First-principles data

We ran r2SCAN+U+rVV10 on FeReO5 [Cc] and found that its magnetic moment is 0.00 μB/atom.
We ran HSE06+D3 on W2SbAs3S4 [Pc] and found that its magnetic moment is 0.00 μB/atom.
When Ag12Mo4O17 [P2/m] is calculated with r2SCAN+U, the magnetic moment is 0.00 μB/atom.
When Ti2Ru2Rh2Al3 [I4/mmm] is calculated with r²SCAN, the magnetic moment is 0.00 μB/atom.